When Cd2STe (space group P-4m2) is calculated with Stillinger-Weber (force field), the elastic constant C44 is 32.55 GPa, the Poisson's ratio (Hill average) is 0.272, the longitudinal speed of sound in a polycrystal is 3.917 km/s, the transverse speed of sound in a polycrystal is 2.193 km/s and the elastic Debye temperature is 236.2 K.
We ran DFT (PBEsol) on the Li2BaGa2(100) surface (space group I4/mmm) (t_film = 9.9 Å) and found that its density of states within about 0.2 eV of the Fermi level is 0.459 states/eV per atom.
When the theta-alumina(100) surface (space group C2/m) (t_film = 11.4 Å) is calculated with SevenNet-0 (machine-learned potential), the surface energy is 0.59 J/m². In experiments on Al2O3 (phase not stated), the mean surface energy is 0.905 J/m² (face).
We ran revPBE on Hg substituting for Al in Sc3InAlN5 (space group R3m) (1 in 4) and found that its largest spin moment on one atom is 0.119 μB.